Simulation summary

β-HfB2O5, element: Hf by r²SCAN -> average Hf 4f7/2 screening shift 2.04 eV